Rb2Au2HfS4 in C222 / r²SCAN / hole effective mass (harmonic mean over directions): 0.726 m0
ordered Mg0.8Zn0.2S in No. 119 / r²SCAN / hole effective mass (harmonic mean over directions): 0.827 m0
CaZn2As2 in No. 164, biaxial ε_∥ = -1%, (0001) plane / LDA / hole effective mass (harmonic mean over directions): 0.139 m0
CsRb2TaTe4 in No. 121 / r2SCAN+D3(BJ) / hole effective mass (harmonic mean over directions): 0.849 m0
PbZrF6 in Fm-3m / TASK / hole effective mass (harmonic mean over directions): 0.715 m0
Na2CdSTe in No. 156 / SOGGA / hole effective mass (harmonic mean over directions): 0.357 m0 / Voigt–Reuss–Hill shear modulus: 14.87 GPa / Hill-averaged Young's modulus: 38.16 GPa / second-order elastic constant C11: 58.10 GPa / second-order elastic constant C12: 28.99 GPa
PbGeCl2I2 in No. 2 / rVV10 (remark: doubtful) / hole effective mass (harmonic mean over directions): 1.087 m0
LiMg2NS in P4/mmm / PBEsol / hole effective mass (harmonic mean over directions): 0.561 m0 / Voigt–Reuss–Hill shear modulus: 69.21 GPa / Hill-averaged Young's modulus: 164.0 GPa / second-order elastic constant C11: 194.1 GPa / second-order elastic constant C12: 58.11 GPa